First-principles data

half-Heusler CuMgSb (#216); DFT (PBEsol); N(E) within ~0.4 eV of EF 0.136 states/eV per atom; max. Γ phonon freq. (computed cell) 235.6 cm-1
Pd2HfMg (#225); SOGGA; average volume per atom 16.5 A^3/atom